Computed values

crystal, space group, system, method, result
GaZn2LiO4, I-42m, -, HSE06, cell parameter a 4.525 Å; cell parameter along the c axis 8.889 Å; calculated density 4.953 g cm⁻³; average nearest-neighbour interatomic distance 1.902 Å
MoTiSe3Te, P3m1, -, r2SCAN+rVV10, cell parameter a 3.456 Å; cell parameter along the c axis 13.10 Å; calculated density 6.230 g cm⁻³; average nearest-neighbour interatomic distance 2.581 Å
MoVTe4, P-6m2, -, r2SCAN+rVV10, cell parameter a 3.572 Å; cell parameter along the c axis 14.06 Å; calculated density 7.026 g cm⁻³; average nearest-neighbour interatomic distance 2.713 Å
InTaS2, P-6m2, "ε_[0001] = -1.2%, uniaxial", r2SCAN, cell parameter a 3.314 Å; cell parameter along the c axis 8.694 Å; calculated density 7.225 g cm⁻³; average nearest-neighbour interatomic distance 2.546 Å; shortest In–X distance (X in the first shell) 2.799 Å; longest In bond length in the first coordination shell 2.799 Å
SnZrSSe3, P3m1, P = 1.5 GPa, HSE06+D3, cell parameter a 3.738 Å; cell parameter along the c axis 11.96 Å; calculated density 5.493 g cm⁻³; average nearest-neighbour interatomic distance 2.636 Å; shortest S–X distance (X in the first shell) 2.555 Å; longest S bond length in the first coordination shell 2.555 Å
Pb2CdS3, P-3m1, -, r2SCAN, cell parameter a 4.098 Å; cell parameter along the c axis 10.06 Å; calculated density 7.071 g cm⁻³; average nearest-neighbour interatomic distance 2.867 Å
AgLaBaS3, Cmcm, -, HSE06, cell parameter a 4.249 Å; cell length b 13.80 Å; cell parameter along the c axis 10.80 Å; calculated density 5.041 g cm⁻³; average nearest-neighbour interatomic distance 2.702 Å; shortest S–X distance (X in the first shell) 2.525 Å
AgPS, Pnma, P = 1.5 GPa, HSE06, cell parameter a 11.95 Å; cell length b 3.505 Å; cell parameter along the c axis 5.874 Å; calculated density 4.616 g cm⁻³; average nearest-neighbour interatomic distance 2.181 Å; shortest Ag–X distance (X in the first shell) 2.422 Å